First-principles data

an interstitial Sb solute atom in amorphous Si:H with c_H = 10 at.% (charge state -1, E_F at midgap, averaged over the lowest-energy site of each cell) was studied in DD-PBE0 on r2SCAN geometries (remark: not checked against measurements; a learned potential made the glass; an electronic state is unsure; the glass settled further in some cells), where its solution energy relative to a free antimony atom equals -2.51 eV. Within HISS, the Te–vacancy complex (Te_As–Vac_As) in zinc-blende GaAs (total spin moment of 1 μB in the +1 charge state and 0 μB in the 0 charge state) (remark: one charge is never the lowest (negative U); this method missed its lab check) is found to have a (+/0) defect level above the top of the valence band of 0.64 eV and a (+/0) defect level below the bottom of the conduction band of 1.07 eV. Zn on C's site in V2AlC (P63/mmc) was studied in optB86b-vdW on r2SCAN geometries (remark: not checked against measurements), where its solution energy of Zn relative to bulk Zn and diamond equals 5.73 eV. Within r2SCAN with half a core hole, the O atom (of those within 4 Å) whose 1s level changes most at an O vacancy (charge 0) in amorphous oxide of Ga and Zn in the atomic ratio 1:1 (remark: such values missed their lab check; a learned potential made the glass; some sites include a lasting rearrangement of the glass) is found to have an O K-edge XAS onset energy averaged over the 4 sites coordinated by 3 Ga (at a cross section of 0.25 Mb, broadened by 1 eV, aligned to the experimental ZnO peak) of 532.64 eV, a mean O K-edge leading-edge position at 0.25 Mb for the 6 sites with 1 Ga and 2 Zn in the first coordination shell (1 eV broadening, calibrated to the experimental ZnO peak position) of 531.74 eV, a mean O K-edge leading-edge position at 0.25 Mb for the 5 sites with 1 Ga and 3 Zn in the first coordination shell (1 eV broadening, calibrated to the experimental ZnO peak position) of 532.14 eV, a normalized first moment of the O K-edge absorption spectrum over 528–548 eV (1 eV broadening, calibrated to the measured ZnO peak, 32-site average) of 539.03 eV, a lowest O K-edge XAS centroid among 32 sites (528–548 eV window, 1 eV broadening, aligned to the experimental peak of ZnO) of 538.54 eV and a center of gravity of the O K-edge absorption spectrum between 528 and 548 eV (broadened by 1 eV, calibrated against the measured peak of ZnO, highest of 32 sites) of 539.46 eV.